formula; symmetry; case; method; result
InAl2N3; Cm, no. 8; neutral point defect V_{In} (site 2 of 2), vs. pure elements, 36 atoms/cell; SevenNet-l3i5+D3(BJ) (machine-learned potential); formation energy 6.40 eV
RuRh; P-6m2, no. 187; -; DFT-PBEsol; V/N 13.5 Å³ per atom
HfZrAs4; Pmn21; (100) surface, 5.5 Å film; DFT-PBEsol; work function 4.60 eV
Zr3CN; R3c, no. 161; neutral point defect V_{N}, vs. pure elements, 30 atoms/cell; DFT-PBE; formation energy 3.45 eV